* wurtzite CdS(21-30) slab (space group P6_3mc, No. 186): r2SCAN meta-GGA γ_surf 0.44 J/m^2
* triclinic Ba8Pt8Te8SeO47(10-1) slab (space group P1, No. 1): r2SCAN meta-GGA (remark: may be polar) γ_surf 0.99 J/m^2
* orthorhombic Ta4BeB3(013) slab (space group Amm2, No. 38): r2SCAN meta-GGA γ_surf 3.71 J/m^2
* chalcopyrite ZnGeAs2 (space group I-42d), (100) surface: r2SCAN+rVV10 γ_surf 0.94 J/m^2
* orthorhombic La3Zn4Ga4(112) slab (space group Immm, No. 71): r2SCAN meta-GGA γ_surf 1.09 J/m^2
* orthorhombic Gd2ZrO5(210) slab (space group Pnma, No. 62): r2SCAN meta-GGA γ_surf 0.91 J/m^2
* orthorhombic ordered Hf0.5Ti0.5Ge2(113) slab (space group Amm2, No. 38): r2SCAN meta-GGA γ_surf 1.15 J/m^2
* hexagonal Nb2Ni3Si(10-12) slab (space group P6_3/mmc, No. 194): r2SCAN meta-GGA γ_surf 2.62 J/m^2
* hexagonal ZnHf4N3(10-10) slab (space group P6_3/mmc, No. 194): r2SCAN meta-GGA γ_surf 1.95 J/m^2
* ζ-Fe2N-type V2C(221) slab: r2SCAN meta-GGA γ_surf 3.30 J/m^2
* Ta3WRu (space group Cmcm), (110) surface: r2SCAN meta-GGA γ_surf 3.24 J/m^2
* sodalite-type Ca4Al6O13(110) slab: r2SCAN meta-GGA γ_surf 1.34 J/m^2